{"formula": "Hf₂Ta₂CN₃", "sg": "P-3m1", "case": "Mo atom occupying a Ta lattice site (MoTa), 1 in 8", "xc": "optPBE-vdW", "substitution energy [eV]": 1.3}
{"formula": "IrSn", "sg": "P-3m1", "case": "Zn atom occupying a Sn lattice site (ZnSn), 1 in 18", "xc": "r2SCAN+rVV10", "remark": "doubtful", "substitution energy [eV]": 1.4}
{"formula": "Cu₂InAlS₂Se₂", "sg": "P1", "case": "Pb atom occupying an In lattice site (PbIn), 1 in 4", "xc": "r2SCAN meta-GGA", "substitution energy [eV]": 1.4}
{"formula": "Ga5Al3As6Sb2", "sg": "Pm", "case": "Te substituting for Sb (next to 1 Al and 3 Ga), 1 in 4", "xc": "r2SCAN+D3(BJ)-ATM", "substitution energy [eV]": 0.5}
{"formula": "BaHfAs2O8", "sg": "P-3", "case": "Sb substituting for As, 1 in 6", "xc": "r2SCAN meta-GGA", "substitution energy [eV]": 1.1}
{"formula": "Pt₁₂GaSn₃", "sg": "P4/mmm", "case": "Au atom occupying a Pt lattice site (AuPt) (site 2 of 5), 1 in 24", "xc": "DFT (PBEsol)", "substitution energy [eV]": 0.7}
{"formula": "HfNiCuIn", "sg": "P-3m1", "case": "Ta atom occupying a Hf lattice site (TaHf), 1 in 8", "xc": "HSE06 hybrid DFT", "remark": "doubtful: it includes the strain energy of another functional's geometry", "substitution energy [eV]": 1.1}
{"formula": "orthorhombic copper zinc silicon selenide", "case": "In atom occupying a Zn lattice site (InZn), 1 in 4", "xc": "HSE06 hybrid DFT", "remark": "doubtful: it includes the strain energy of another functional's geometry", "substitution energy [eV]": 1.6}
{"formula": "Na₂MgAlF₇", "sg": "Imma", "case": "Cl atom occupying a F lattice site (ClF) (next to 1 Al), 1 in 28", "xc": "HSE06 hybrid DFT", "substitution energy [eV]": 2.7}
{"formula": "TaNb₂Mo₃", "sg": "Cmm2", "case": "Zr atom occupying a Ta lattice site (ZrTa), 1 in 4", "xc": "PET-OMAD-S (machine-learned potential)", "substitution energy [eV]": 0.6}
{"formula": "CaAgAsO₄", "sg": "I-4", "case": "K atom occupying a Ca lattice site (KCa), 1 in 4", "xc": "TPSS", "remark": "doubtful: it includes the strain energy of another functional's geometry", "substitution energy [eV]": 3.7}
{"formula": "InGa4N5", "sg": "Cm", "case": "Si substituting for Ga (site 3 of 4), 1 in 12", "xc": "r2SCAN meta-GGA", "substitution energy [eV]": -0.2}